Calculated properties

Q: What does RPBE on r2SCAN geometries give for ruthenium diffusing by the vacancy mechanism in tungsten disilicide (space group I4/mmm) (W-site substitutional–vacancy pair, vacancy also on the W site) (remark: not checked against measurements; an upper bound; activation energies built on it missed their lab check)?
A: The barrier to migration parallel to the (001) plane is 6.42 eV, the upper bound on the 3D migration barrier is 7.94 eV and the peak energy of the highest impurity–vacancy exchange step, measured from the most strongly bound impurity–vacancy pair is 4.73 eV.

Task: estimate the r2SCAN result for a V_{Ca} center in calcium disilicide (space group R-3m) (remark: this method missed its lab check on diffusion in compounds; a lower path may exist).
Answer: migration barrier along c 5.44 eV and activation energy for diffusion along c (formation + migration), stoichiometric crystal at 300 °C 6.42 eV

Q: What does HSE06 give for As migration by the interstitial mechanism in θ-Al2O3 (space group C2/m) (path: the lowest for long-range travel along one line, charge -1) (remark: not checked against measurements)?
A: The migration barrier is 0.28 eV.

Q: What does HSE06 on r2SCAN geometries give for tungsten hopping between interstitial positions in divanadium nitride (space group P-31m) (remark: not checked against measurements; a lower path may be missing; a hybrid on so coarse a k-mesh is unreliable in a metal)?
A: The barrier to migration parallel to the (001) plane is 2.23 eV.

Task: estimate the HSE06 on r2SCAN geometries result for ruthenium hopping between interstitial positions in titanium silicon carbide (space group P6_3/mmc) (remark: not checked against measurements; a hybrid on so coarse a k-mesh is unreliable in a metal).
Answer: barrier to migration parallel to the (001) plane 1.09 eV

Q: What does PBEsol give for a V_{Al} center in AuAl (space group P2_1/m) (unit cell angle β = 92°) (remark: the same calculation in r2SCAN missed its lab check on diffusion in compounds; the path runs obliquely to this direction)?
A: The Em across (100) is 0.96 eV, the Q = E_f + Em across (100), stoichiometric crystal, 300 °C is 1.87 eV, the Em across (001) is 0.96 eV and the Q = E_f + Em across (001), stoichiometric crystal, 300 °C is 1.87 eV.

Task: estimate the r2SCAN result for diffusion of the pair of substitutional Al and a vacancy on Ti sites along the Σ5 (310)[001] symmetric tilt grain boundary in rock-salt TiN (remark: not checked against measurements).
Answer: diffusion barrier along [001] 3.09 eV, diffusion barrier along [1-30] 2.65 eV, excess migration barrier over bulk for the easiest direction -1.16 eV and migration barrier in the easiest direction minus the bulk's, plus the segregation energy -1.37 eV

Task: estimate the r2SCAN result for hydrogen hopping between interstitial positions in A-lanthanum oxide (path: the lowest for long-range travel within one plane, charge +1) (remark: not checked against measurements).
Answer: migration barrier 0.47 eV

Q: What does r2SCAN give for a V_{Al} center in IrAl (space group Pm-3m) (remark: this method missed its lab check on diffusion in compounds)?
A: The migration barrier is 2.50 eV.

Task: estimate the r2SCAN result for vacancy-mediated germanium diffusion on the titanium sublattice in C54 titanium disilicide (path: the lowest for long-range travel along one line) (remark: not checked against measurements).
Answer: migration barrier 3.22 eV

Q: What does optB86b-vdW on r2SCAN geometries give for molybdenum diffusing by the vacancy mechanism in copper dialuminide (space group I4/mcm) (Al-site substitutional–vacancy pair, vacancy also on the Al site) (remark: not checked against measurements; activation energies built on it missed their lab check)?
A: The barrier to migration parallel to the (110) plane is 1.21 eV, the upper bound on the 3D migration barrier is 2.62 eV and the peak energy of the highest impurity–vacancy exchange step, measured from the most strongly bound impurity–vacancy pair is 1.21 eV.

Task: estimate the RPBE result for atomic Al(ads) on the Al-terminated (100) plane of CsCl-type OsAl (lowest-energy termination, no surface reconstruction) (remark: the same calculation in r2SCAN missed its lab check on pure metals' adatoms; uses lower magnetic states in which it wasn't relaxed).
Answer: migration barrier 0.41 eV and diffusion activation energy including the defect formation energy, for the stoichiometric crystal at 300 °C 1.68 eV

Q: What does r2SCAN give for molybdenum hopping between interstitial positions in tantalum hemicarbide (space group P-3m1) (remark: not checked against measurements)?
A: The barrier to migration parallel to the (001) plane is 2.76 eV, the upper bound on the 3D migration barrier is 3.68 eV and the transition-state solution energy of Mo, highest saddle, vs. elemental bulk Mo is 10.41 eV.

Task: estimate the r2SCAN result for chlorine hopping between interstitial positions in beta-gallium oxide (path: the lowest for long-range travel along one line, charge +1) (remark: not checked against measurements).
Answer: migration barrier 0.28 eV

Q: What does PBEsol on r2SCAN geometries give for lithium hopping between interstitial positions in hafnium nitride (space group Fm-3m) (remark: not checked against measurements)?
A: The 3D migration barrier is 1.59 eV and the transition-state solution energy of Li, highest saddle, vs. elemental bulk Li is 6.18 eV.

Task: estimate the PBEsol result for Y–Si vacancy pair in yttrium monosilicide (space group Cmcm) (remark: the same calculation in r2SCAN missed its lab check on diffusion in compounds; a lower path may exist).
Answer: activation energy for migration along [100] 1.86 eV, sum of defect formation energy and migration barrier along a, stoichiometric crystal at 300 °C 5.65 eV, b-axis migration barrier 1.86 eV, activation energy for diffusion along b (formation + migration), stoichiometric crystal at 300 °C 5.65 eV, migration barrier along c 1.39 eV and activation energy for diffusion along c (formation + migration), stoichiometric crystal at 300 °C 5.18 eV

Task: estimate the HSE06 on r2SCAN geometries result for aluminum hopping between interstitial positions in ditantalum nitride (space group P-31m) (remark: not checked against measurements; a hybrid on so coarse a k-mesh is unreliable in a metal).
Answer: barrier to migration parallel to the (001) plane 1.93 eV

Q: What does r2SCAN give for bromine hopping between interstitial positions in diamond cubic silicon (path: the lowest for long-range travel, charge +1) (remark: a change of spin could lower the barrier)?
A: The migration barrier is 1.56 eV.

Task: estimate the HSE06 result for copper hopping between interstitial positions in polar orthorhombic hafnium oxide (space group Pca2_1) (path: the lowest for long-range travel along one line, charge +2) (remark: not checked against measurements).
Answer: migration barrier 2.06 eV and migration volume (positive if pressure raises the barrier) 2.2 Å^3

Task: estimate the r2SCAN result for molybdenum diffusing by the vacancy mechanism in tantalum disilicide (space group P6_222) (Ta-site substitutional–vacancy pair, vacancy also on the Ta site) (remark: not checked against measurements; an upper bound; a lower path may be missing; activation energies built on it missed their lab check).
Answer: diffusion barrier along [001] 5.89 eV, upper bound on the 3D migration barrier 5.97 eV and peak energy of the highest impurity–vacancy exchange step, measured from the most strongly bound impurity–vacancy pair 5.74 eV

Q: What does r2SCAN give for a V_{Al} center in Al4Ca (space group I4/mmm) (remark: this method missed its lab check on diffusion in compounds)?
A: The migration barrier in the basal plane is 0.14 eV, the activation energy for diffusion in the basal plane (formation + migration), stoichiometric crystal at 300 °C is 0.81 eV, the migration barrier along c is 0.33 eV and the activation energy for diffusion along c (formation + migration), stoichiometric crystal at 300 °C is 1.01 eV.

Q: What does PBEsol give for the Si vacancy on the Si-terminated (100) surface of MnP-type PdSi (bulk-terminated surface) (remark: the same calculation in r2SCAN missed its lab check on pure metals' adatoms; another, rearranged cut of this plane is lower; this ideal face wouldn't be stable in equilibrium)?
A: The diffusion barrier Em along [010] is 0.61 eV, the Arrhenius activation energy for diffusion (formation + migration) in direction [010], stoichiometric material at 300 °C is 0.84 eV and the energy barrier for migration parallel to [010] from the lowest metastable minimum on the path is 0.61 eV.

Task: estimate the r2SCAN result for the hafnium vacancy on the Hf/Si-terminated (001) face of HfSi in the FeB structure (lowest-energy termination, no surface reconstruction) (remark: this method missed its lab check on pure metals' adatoms; a lower path may exist; uses lower magnetic states in which it wasn't relaxed; this ideal face wouldn't be stable in equilibrium).
Answer: activation energy for migration across [010] 3.64 eV and Q⊥ (E_f + Em) for diffusion perpendicular to [010], stoichiometric crystal at 300 °C 4.35 eV

Task: estimate the r2SCAN result for indium hopping between interstitial positions in HZO (space group Pc) (an ordered alloy, path: the lowest for long-range travel along one line, charge +1) (remark: not checked against measurements).
Answer: migration barrier 1.43 eV

Task: estimate the HSE06 result for arsenic hopping between interstitial positions in cubic yttrium oxide (path: the lowest for long-range travel, charge -1) (remark: not checked against measurements).
Answer: migration barrier 1.19 eV

Q: What does HSE06 give for argon hopping between interstitial positions in carbon (space group Fd-3m) (path: the lowest for long-range travel, charge 0)?
A: The migration barrier is 2.74 eV.

Q: What does r2SCAN give for O migration by the interstitial mechanism in 4H-SiC (space group P63mc) (path: the lowest for long-range travel within one plane, charge -2) (remark: not checked against measurements)?
A: The migration barrier is 3.13 eV and the migration volume (positive if pressure raises the barrier) is 1.9 Å^3.

Task: estimate the RPBE on r2SCAN geometries result for Sn migration by the interstitial mechanism in MoSi2 (space group I4/mmm) (remark: not checked against measurements; a lower, disordered structure isn't counted).
Answer: barrier to migration parallel to the (001) plane 2.26 eV and upper bound on the 3D migration barrier 3.45 eV

Q: What does PBEsol on r2SCAN geometries give for molybdenum diffusing by the vacancy mechanism in Ta4N3 (space group I4/mmm) (ordered alloy, substitutional on the Ta site, paired with a Ta vacancy) (remark: not checked against measurements; activation energies built on it missed their lab check)?
A: The barrier to migration parallel to the (001) plane is 4.67 eV, the upper bound on the 3D migration barrier is 5.23 eV and the peak energy of the highest impurity–vacancy exchange step, measured from the most strongly bound impurity–vacancy pair is 3.32 eV.

Q: What does r2SCAN give for vacancy-mediated silicon diffusion on the ruthenium sublattice in hexagonal close-packed ruthenium (path: the lowest for long-range travel)?
A: The migration barrier is 1.77 eV.

Q: What does RPBE give for B migration by the vacancy mechanism in MnP-type NiSi (space group Pnma) (path: the lowest for long-range travel along one line, on Si's site, paired with a vacancy of Si) (remark: not checked against measurements)?
A: The migration barrier is 0.77 eV.

Task: estimate the PBEsol on r2SCAN geometries result for molybdenum hopping between interstitial positions in cobalt disilicide (space group Fm-3m) (remark: not checked against measurements).
Answer: 3D migration barrier 2.83 eV and transition-state solution energy of Mo, highest saddle, vs. elemental bulk Mo 3.00 eV